Simulation summary

wolframite-type NiMoO4 (at 20 GPa) was studied in PBEsol, where its net spin moment equals 0.3 μB per atom. Within PBEsol+DMFT, LuCoGaO4 [Cm] (at 6 GPa) is found to have a largest persistent d-electron local moment in the paramagnet of 2.856 μB and a maximum equal-time d-shell moment of 2.882 μB.